Calculated properties

Within r2SCAN, an interstitial O2 molecule in amorphous In-Ga-Zn oxide (In:Ga:Zn = 3:1:2) (at a site beside a void where it rests at charge 0 as a triplet O2 molecule, with O bonded to Zn at 2.48 Å, and O bonded to In at 2.46 Å, Fermi level at the conduction band minimum, against O2 gas) (remark: a learned potential made the glass; not checked against measurements, and a related check on crystals missed; without dispersion; one site in one model) is found to have a formation energy of the defect in the 0 charge state of 1.30 eV, a formation energy of the defect in the -1 charge state of 0.76 eV and a formation energy of the defect in the -2 charge state of 0.44 eV.

the gas-phase reaction Ca(OMe)2 → Ca(OMe) + OMe was studied in CCSD(T)//PBE0-D3(BJ) (remark: not checked against measurements), where its DH_298 (bond dissociation enthalpy) equals 403.6 kJ mol⁻¹.